{"compound": "rock salt ScSe", "space_group": "Fm-3m, No. 225", "method": "RPBE", "D(E) averaged from about 0.2 eV below to about 0.2 eV above E_F [states/eV per atom]": 0.674, "⟨v_F⟩ [10⁵ m/s]": 6.025, "direction-averaged Drude plasma frequency [eV]": 5.684, "ρ × λ (directional average) [10⁻¹⁶ Ω m²]": 9.766}